Computed values

Task: estimate the DD-PBE0 on HSE06 geometries result for interstitial Ir (Ir(i)) in GaN (charge +2, spin 1/2, about Cs symmetry, nucleus: Ga with 4 N at 1.92 to 1.96 Å, 5.45 Å from the atom with the most spin) (remark: this charge is never the stable one).
Answer: ⁶⁹Ga quadrupolar coupling constant CQ -10.1 MHz and spin-up minus spin-down electron count in the atom's Voronoi cell 0.003 electrons